When BeYSi (P6₃/mmc) is calculated with DFT-r2SCAN, the mass per unit volume is 3.98 g/cm3, the atomization energy per atom is 4.91 eV per atom and the density of states at the Fermi energy is 0.41 per eV per atom.
When LiRbO (Pnma) is calculated with DFT-r2SCAN, the mass per unit volume is 3.56 g/cm3, the formation energy ΔEcp relative to the most competing phases is 0 meV/atom and the atomization energy per atom is 3.24 eV per atom.
As measured, BeSiN2 (Pna21) has a density of 3.24 g/cm³ (298 K, X-ray). We ran DFT-PBE on orthorhombic beryllium silicon nitride (Pna2₁) and found that its mass per unit volume is 3.19 g/cm3, its formation energy ΔEcp relative to the most competing phases is -136 meV/atom and its atomization energy per atom is 5.91 eV per atom.
When MnFe2TcO6 (Pc) is calculated with r2SCAN+U, the mass per unit volume is 5.63 g/cm3 and the formation energy ΔEcp relative to the most competing phases is 39 meV/atom.